We ran PBEsol ΔSCF on r²SCAN+rVV10 geometries on a surface Pd atom (bonded to 9 Pd, and to N of the adsorbate; 0.1 Å above the adsorbate-free surface's top heavy atom) beside intact adsorbed pyridine on Pd(111) (clean surface) (adsorption density 0.95 nm⁻²) (remark: its lab check passed, but had no case like this) and found that its Pd 3d5/2 binding energy (referenced to the Fermi level, calibrated to one measured line) is 335.22 eV and its Pd 3d5/2 BE shift from the substrate signal is 0.13 eV.